First-principles data

Ni4BC (P-3m1, #164), superlattice period 2 + 2 | PBEsol | enthalpy of formation 0.0 eV/atom
Sc2HfTiRu2Co2 (P4mm), 1 + 1 superlattice | PBEsol | enthalpy of formation -0.5 eV/atom